Calculated properties

ScSiTe$_{3}$ [P$\bar{3}$1m], Te vacancy ($\mathrm{V_{Te}}$); HSE06; transition level above valence band (+2/0): 0.53 eV; transition level below conduction band (+2/0): 0.71 eV
HfSiO$_{4}$ [I4$_{1}$/amd], F-vacancy pair ($\mathrm{F_{O}}$–$\mathrm{V_{Hf}}$); HSE06 (remark: F_O–v_Hf(-5) has rearranged away from the named sites; the host may rearrange around F_O–v_Hf(-5); F_O–v_Hf(-5) may not be converged); transition level above valence band (-3/-5): 6.95 eV; transition level below conduction band (-3/-5): 0.29 eV
ICl3 [P21/c], Se on Cl's site, site 4e at 0.29 0.08 0.32; HSE06; transition level above valence band (+1/0): 1.13 eV; transition level below conduction band (+1/0): 1.76 eV; transition level above valence band (0/-1): 1.62 eV; transition level below conduction band (0/-1): 1.27 eV
InSiTe$_{3}$ [P$\bar{3}$1m], Te vacancy ($\mathrm{V_{Te}}$); r²SCAN+rVV10 with HSE06 band edges; transition level above valence band (+2/+1): 0.24 eV; transition level below conduction band (+2/+1): 0.71 eV; transition level above valence band (+1/0): 0.27 eV; transition level below conduction band (+1/0): 0.69 eV
Ca$_{3}$AlN$_{3}$ [P2$_{1}$/c], N vacancy ($\mathrm{V_{N}}$), 4e Wyckoff site, (x, y, z) = (0.34, 0.07, 0.68); r²SCAN with HSE06 band edges; transition level above valence band (+3/+2): 0.46 eV; transition level below conduction band (+3/+2): 3.18 eV; transition level above valence band (+2/+1): 1.30 eV; transition level below conduction band (+2/+1): 2.34 eV; transition level above valence band (+1/0): 3.16 eV; transition level below conduction band (+1/0): 0.48 eV
Ra$_{2}$In$_{2}$O$_{5}$ [Ima2], substitutional F on the O site ($\mathrm{F_{O}}$), 8c site (0.01, 0.75, 0.25); r²SCAN with HSE06 band edges; transition level above valence band (+1/0): 1.87 eV; transition level below conduction band (+1/0): 0.01 eV
Na$_{2}$BeB$_{2}$O$_{5}$ [C2/c], substitutional Li on the Be site ($\mathrm{Li_{Be}}$); HSE06 (remark: further charges may be stable); transition level above valence band (+1/0): 1.20 eV; transition level below conduction band (+1/0): 5.56 eV; transition level above valence band (0/-1): 1.37 eV; transition level below conduction band (0/-1): 5.39 eV
CuHg$_{2}$AlSe$_{4}$ [I$\bar{4}$], substitutional La on the Hg site ($\mathrm{La_{Hg}}$), 2c site (0, 0.5, 0.25); HSE06; transition level above valence band (+1/0): 0.87 eV; transition level below conduction band (+1/0): 0.00 eV